Calculated properties

r2SCAN run on Cu9Be4AuSi4B2S20 (I-4) finished: elastic shear modulus = 48 GPa, Young's modulus E = 123 GPa
r2SCAN run on GaYZn2 (Cmcm) finished: elastic shear modulus = 45 GPa, Young's modulus E = 114 GPa
r2SCAN run on Hf7N16Y8Zn (R-3m) finished: elastic shear modulus = 149 GPa, Young's modulus E = 363 GPa
PBEsol run on C4TiV4 (C2/m) finished: elastic shear modulus = 173 GPa, Young's modulus E = 418 GPa
r2SCAN run on CaFe3NiP12 (R-3) finished: elastic shear modulus = 132 GPa, Young's modulus E = 309 GPa
r2SCAN run on O12Si3W2 (Pbcn) finished: elastic shear modulus = 58 GPa, Young's modulus E = 147 GPa
r2SCAN run on MgSe3Th (Cmcm) finished: elastic shear modulus = 35 GPa, Young's modulus E = 91 GPa
r²SCAN+rVV10 run on P2S3Se3Sn (R3) finished: elastic shear modulus = 16 GPa, Young's modulus E = 39 GPa
PBEsol run on B3BeC2Tm2 (Pmc21) finished: elastic shear modulus = 140 GPa, Young's modulus E = 333 GPa
r2SCAN run on AlIr2Ti (I4/mmm) finished: elastic shear modulus = 132 GPa, Young's modulus E = 337 GPa
r2SCAN run on ZrRuRhAl (F-43m) finished: elastic shear modulus = 106 GPa, Young's modulus E = 272 GPa
r2SCAN run on Cs2LiTaO4 (Cmc21) finished: elastic shear modulus = 9 GPa, Young's modulus E = 25 GPa